* single Y atom adsorbed on Au(111): r2SCAN+rVV10 shortest distance to an Au atom at the most stable adsorption site 2.68 angstrom, height above the topmost atom of the clean surface at the most stable adsorption site 1.86 angstrom, Bader charge at the preferred adsorption site 1.71 e, absolute Hirshfeld spin moment of the adatom at its most stable site 0.00 μB, hcp-hollow energy minus fcc-hollow energy -0.067 eV